We ran r2SCAN+rVV10//rev-vdW-DF2 on the reaction RhO(MeCp)* → RhO* + (MeCp)* on Rh(100) (remark: this method puts whole depositions too far uphill; a bond is so stretched that an adsorbate may be little more than its pieces) and found that its energy of reaction with all species adsorbed separately is -0.34 eV.